Within DFT (LDA), Al2C2Ti3Y3 in P4mm ((100) biaxial strain, ε = +1.5%) is found to have a density of states within about 0.2 eV of the Fermi level of 0.711 states/eV per atom.

Within PBE+D3(BJ), WMoS2Te2 in Pm (+0.8% uniaxial strain along [010]) is found to have a volume of 21.4 Å³ per atom.

GeIrRuSi in P4mm was studied in MACE-MPA-0 (machine-learned potential), where its lowest optical phonon at the zone centre (negative if imaginary) equals 30.69 cm⁻¹.

Si8Ti7Zr in Pmmm (-1% axial strain in the [100] direction) was studied in DFT-PBEsol, where its density of states within about 0.4 eV of the Fermi level equals 0.563 states/eV per atom and its uniaxial stress, positive in tension equals -1.217 GPa.

Within HSE06@PBE, HfO8Sn3 in Pmmm (ε_biax = +4.5% in the (010) plane, all other strains zero) is found to have a computed band gap of 2.41 eV.

Within DFT-PBE, HgSb2Si in R3m (at a pressure of 1.5 GPa) is found to have a volume of 31.2 Å³ per atom.

Within DFT (r2SCAN), AuAgHg2 in Pmm2 (-2.25% biaxial strain in the (001) plane) (remark: doubtful: it includes the strain energy of another functional's geometry) is found to have an energy relative to the unstrained cell of 9.873 meV/atom.

arsenic(III) oxide in Pccn was studied in DFT-PBEsol, where its computed smallest direct gap equals 2.874 eV. As measured, As2O3 (monoclinic, P21/c) has a band gap of 4.0 eV.